{"formula": "β-Si3N4(0001) with 6.0 NH2 and 6.0 NH per nm²", "case": "band of the wag of NH2 bonded to Hf and Si (one mode per cell) at the reacting site after the step N-H* + Hf(NEtMe)4 → N-Hf(NEtMe)3* + HNEtMe, 1.5 nm² cell", "xc": "DFT (PBEsol)", "remark": "such values missed their lab check in r2SCAN+rVV10; the product may have lower forms", "ν̃_harm [cm-1]": 803}
{"formula": "Ru(0001) (clean)", "case": "band of the in-plane vibration of H bonded to three Ru (the higher in wavenumber of 2 such; one mode per cell) at the reacting site before the step OMe* + H* → MeOH (earlier: MeOH dissociates at a bond to H), 1.0 nm² surface cell", "xc": "r²SCAN+rVV10", "remark": "such values missed their lab check in r2SCAN+rVV10", "ν̃_harm [cm-1]": 817, "harmonic wavenumber after deuteration (H → D) [cm-1]": 578}
{"formula": "hydrogen-terminated diamond (111) surface with one H on each surface C", "case": "band of the symmetric Si-C stretch of CH3 bonded to Si (one mode per cell) at the reacting site after the step C-H* + SiMe3(NMe2) → C-SiMe3* + HNMe2, 0.9 nm² surface cell", "xc": "DFT (PBEsol)", "remark": "the product may have lower forms", "ν̃_harm [cm-1]": 630}
{"formula": "clean Si(111)-2×2 with adatoms", "case": "band of the Si-C stretch of CH3 bonded to Si (mixed with the wag of SiH2 bonded to C and Si; one mode per cell) at the reacting site after the step SiH3CH3(g) → SiH2CH3* + H* (at an adatom and the nearest rest atom (bare Si and bare Si)), 1.5 nm² surface cell", "xc": "rev-vdW-DF2", "remark": "the product may have lower forms", "ν̃_harm [cm-1]": 686}
{"formula": "SiO2(101) (α-cristobalite, 4.9 single silanols/nm²)", "case": "band of the Hf-O stretch of OH bonded to Hf (the 3rd highest in wavenumber of 3 such; 2 modes per cell) at the reacting site before the step Hf-O-H* + ZrCl4 → Hf-O-ZrCl3* + HCl (earlier: HfCl4 binds at O-H and loses Cl as HCl, then H2O replaces the grafted group's Cl with OH, releasing HCl (three times)), 1.6 nm² surface cell", "xc": "DFT (PBEsol)", "remark": "such values missed their lab check in r2SCAN+rVV10", "intensity-weighted harmonic frequency ΣI_iω_i/ΣI_i [cm-1]": 532}
{"formula": "hydroxyl-terminated α-Al2O3(0001) (15.3 μ-OH/nm²)", "case": "band of the antisymmetric C-H stretch of CH3 bonded to O (5 modes per cell) at the reacting site after the step O-H* + Hf(OMe)4 → O-Hf(OMe)3* + MeOH, 1.4 nm² surface cell", "xc": "rev-vdW-DF2", "remark": "such values missed their lab check in r2SCAN+rVV10; the product may have lower forms", "intensity-weighted harmonic frequency ΣI_iω_i/ΣI_i [cm-1]": 2932}
{"formula": "4H-SiC", "sg": "P6_3mc", "case": "vacancy–H defect pair (V_Si–H_i), 4H polytype, charge -3, Cs symmetry, local vibrational mode: the 2nd highest of 3 found about its light atoms, a bend or wag of H across its bond to C", "xc": "RPBE at r²SCAN's lattice", "remark": "further local modes may be missing", "ν_harm [cm-1]": 1001}
{"formula": "monoclinic HfO2", "sg": "P2_1/c", "case": "C–Nb defect pair (C_O–Nb_Hf), charge +2, at a 3-fold site of O, C1 symmetry, local vibrational mode: the only one, mainly a stretch of O-C", "xc": "PBEsol at r²SCAN's lattice", "remark": "its lab check passed, but had no case like this", "ν_harm [cm-1]": 989}
{"formula": "AlN(10-10), with one F on each top Al and one H on each top N", "case": "band of the antisymmetric Al-N stretch of NH bonded to three Al (mixed with the skeletal bend at NH bonded to three Al; skeletal bend at Al bonded to F and three N; 7 modes per cell), 0.9 nm² surface cell", "xc": "r²SCAN+rVV10", "intensity-weighted harmonic frequency ΣI_iω_i/ΣI_i [cm-1]": 656, "harmonic wavenumber after deuteration (H → D) [cm-1]": 614}
{"formula": "bixbyite In2O3", "case": "C at the O position, charge +2, C1 symmetry, local vibrational mode: the highest of 3, mainly a stretch of O-C", "xc": "HSE06 at r²SCAN's lattice", "remark": "its lab check passed, but had no case like this", "ν_harm [cm-1]": 1498}
{"formula": "monoclinic Ga2O3", "case": "O–O defect pair (O_i–O_i), charge -2, Ci symmetry, local vibrational mode: the only one, mainly a stretch of O-O", "xc": "PBEsol at r²SCAN's lattice", "remark": "its lab check passed, but had no case like this", "ν_harm [cm-1]": 1003}
{"formula": "gaseous CHCl⁺", "case": "doublet, cation of: chloromethylene", "xc": "ωB97X-D3(BJ)", "harmonic frequency 1 of 3 (lowest to highest) [cm-1]": 890, "harmonic frequency 2 of 3 (lowest to highest) [cm-1]": 1179, "harmonic frequency 3 of 3 (lowest to highest) [cm-1]": 3114}
{"formula": "gaseous InH(OH)⁺", "case": "singlet, cation of: hydrido(hydroxo)indium", "xc": "ωB97X-D3(BJ)", "harmonic frequency 1 of 6 (lowest to highest) [cm-1]": 470, "harmonic frequency 2 of 6 (lowest to highest) [cm-1]": 483, "harmonic frequency 3 of 6 (lowest to highest) [cm-1]": 703, "harmonic frequency 4 of 6 (lowest to highest) [cm-1]": 807, "harmonic frequency 5 of 6 (lowest to highest) [cm-1]": 2095, "harmonic frequency 6 of 6 (lowest to highest) [cm-1]": 3850}
{"formula": "tungstenite (WS2)", "sg": "P6_3/mmc", "case": "H interstitial defect, 2H polytype, at the measured lattice, charge 0, Cs symmetry, local vibrational mode: the highest of 4, mainly a stretch of S-H", "xc": "DFT (PBEsol)", "remark": "rough, as the stretch pulls hard on its neighbours", "ν_harm [cm-1]": 1532}
{"formula": "Ge(110) surface with all other sites capped by H", "case": "band of the bend of GeH bonded to three Ge (2 modes per cell) at the reacting site before the step AsH3(g) → AsH2* + H* (at two bonded surface atoms (bare Ge and bare Ge)), 1.4 nm² surface cell", "xc": "rev-vdW-DF2", "intensity-weighted harmonic frequency ΣI_iω_i/ΣI_i [cm-1]": 546}